Calculated properties

## amorphous HfO2 surface with 6.7 OH nm⁻², etch step *Hf + *OH + HF(g) → *Hf-F + H2O(g) (HF turning OH into H2O), A = 1.19 nm² per surface cell
r2SCAN+rVV10 results
remark: one patch of a glass that a learned potential made; other bonds change too
product-state length of the new Hf-F bond: 1.97 Å